DFT results

formula & symmetry & method & T$_{c}$ (anisotropic Eliashberg, r2SCAN, any SOC correction included) [K] \\
\hline
Sc-Mg-Pd compound Sc$_{3}$Mg$_{2}$Pd$_{3}$ & P6$_{3}$/mcm & anisotropic Eliashberg theory in r2SCAN & 2.5 \\